DFT results

Crystal & System & Functional & Remark & Result \\
\hline
gas-phase reaction Mo(OiPr)4 → MoH(OiPr)3 + Me2CO & - & PBE0-D3(BJ) & not checked against measurements; a ground state's spin is unsure & single-step enthalpy barrier at 298 K 115.2 kJ mol⁻¹; one-step entropy change on activation at 298 K and 1 bar -11 J/(mol K) \\
the gas-phase protolysis RhCl(CO)2 + CH3CH(CH3)OH → Rh(CH3CH(CH3)O)(CO)2 + HCl & - & CCSD(T)//ωB97X-D3(BJ) & the same calculation in ωB97M-V missed its lab check on activation energies; the saddle lies below the separated products; its basis overbinds saddles with such heavy atoms, so the barrier is probably too low & singlet TS enthalpy relative to isolated reactants (T = 298 K) 18.0 kJ mol⁻¹ \\
the gas-phase ligand exchange Rh(acac)3 + AlH3 → RhH(acac)2 + AlH2(acac) & acac: acetylacetonate & r2SCAN-D4//ωB97X-D3(BJ) & not checked against measurements & singlet TS enthalpy relative to isolated reactants (T = 298 K) 30.6 kJ mol⁻¹ \\
formation of MoO(SiH₂ClO)ClI₂ from MoO₂I₂ and SiH₂Cl₂ via gas-phase addition & - & PBE0-D3(BJ)//ωB97X-D3(BJ) & not checked against measurements & singlet TS enthalpy relative to isolated reactants (T = 298 K) 61.9 kJ mol⁻¹ \\